First-principles data

Si (Fd-3m), Hf on Si's site at the perfect 60° dislocation, Burgers vector 1/2⟨110⟩, line along ⟨110⟩, glide plane (111), core structure: glide set, with a 5/7 ring and its core atoms paired along the line, one defect per 15.4 Å of line; DFT-r2SCAN; distance from Hf to its nearest atom (at the core, charge 0) 2.56 Å; Löwdin charge of Hf (at the core, charge 0) 0.42 e; distance of its best site from the core's centre (charge 0) 1.5 Å; excess Voronoi volume of its best site in the clean core (charge 0) 2.6 %
a-In–Ga–Zn–O with cation ratio In:Ga:Zn = 1:3:6, O atom (bonded to 4 Zn; 3.15 Å from the defect) at interstitial H (charge +1; as a hydroxyl; nearest metals Zn at 2.3 Å, Zn at 2.4 Å, Zn at 2.5 Å, Zn at 2.6 Å and In at 2.8 Å); DFT-r2SCAN (remark: such values missed their lab check; a learned potential made the glass; includes a lasting rearrangement of the glass); quadrupole coupling C_Q of ¹⁷O -1.94 MHz; field-gradient asymmetry η 0.58
wurtzite ZnO (P63mc), Sb on Zn's site, net spin 0 μB at charge +3 and 1 μB at charge +2, in a metastable form at charge +3; DFT-r2SCAN (remark: one charge is never the lowest (negative U); from an extrapolated curve; such barriers missed their lab check, and real ones can be far lower); classical capture barrier from the configuration-coordinate curves (electron capture at charge +3) 0.06 eV; Marcus capture barrier (electron capture at charge +3) 0.03 eV; Marcus capture barrier (hole capture at charge +2) 0.08 eV
Er-doped polar orthorhombic HfO2 (Pca2₁) with Er on 6.25% of cation sites and charge-compensating vacancies on 1.56% of O sites, (001)-oriented film at 0% epitaxial strain, biaxial, one Hf30Er2O63 special quasirandom structure, uniform switching through the t-phase; r²SCAN+rVV10 (remark: not checked against measurements; the tetragonal structure is no minimum here, so the path may pass by others); switching barrier 70.6 meV per formula unit; energy of the reversed state relative to the start, with the dopants left in place 16.0 meV per formula unit; spontaneous polarization (half the charge switched along c) 49.3 μC/cm²